{"formula": "ZrAl3 grown by thermal ALD on Al-terminated ZrAl3(110) in the D0_23 (ZrAl3-type) structure with the pulse sequence ZrBr4 → Al(CH3)3", "case": "doses: 10 Pa for 2 s then 100 Pa for 10 s, with 5 s purges", "xc": "a mean-field microkinetic model on rev-vdW-DF2 (worse than guessing on published processes)", "remark": "this model missed its lab check; saturation is unsure, as dense layers rebuild the surface; the cycles deposit an excess of the co-reactant's metal, with solid C favoured; the co-reactant alone keeps depositing its own metal", "net Al growth per cycle at 400 °C [atoms/nm²]": 3.9, "net Zr growth per cycle at 400 °C [atoms/nm²]": 0.00}
{"formula": "thermal ALD of CuAl2 on Al-terminated θ-CuAl2(001) from Cu(hfac)(cod), then AlH(CH3)2", "case": "doses: 10 Pa for 2 s then 100 Pa for 10 s, with 5 s purges, cod: 1,5-cyclooctadiene, hfac: hexafluoroacetylacetonate", "xc": "a mean-field microkinetic model on RPBE//rev-vdW-DF2 (worse than guessing on published processes)", "remark": "this model missed its lab check; the precursor already loosens a ligand as it lands; the model has no sink for the precursor's carbon, so any that stays limits growth; some by-products' volatility is assumed; saturation is unsure, as dense layers rebuild the surface; the cycles deposit an excess of the co-reactant's metal, with solid C favoured; the co-reactant alone keeps depositing its own metal", "net Al growth per cycle at 400 °C [atoms/nm²]": 1700, "net Cu growth per cycle at 400 °C [atoms/nm²]": 0.00}
{"formula": "NiAl growth by thermal ALD on aluminum-terminated NiAl(100) from NiCl2, then the aluminum precursor Al(N(CH3)2)3 and finally H2", "case": "doses: 10 Pa for 2 s then 100 Pa for 10 s then 100 Pa for 10 s, with 5 s purges", "xc": "a mean-field microkinetic model on RPBE//rev-vdW-DF2 (worse than guessing on published processes)", "remark": "this model missed its lab check; growth may be false or begin too cold, as the functionals may put it too far downhill; growth from the precursor alone may be false; saturation is unsure, as dense layers rebuild the surface; self-limited growth, with solid C favoured", "net Al growth per cycle at 100 °C [atoms/nm²]": 5.2, "net Ni growth per cycle at 100 °C [atoms/nm²]": 5.2}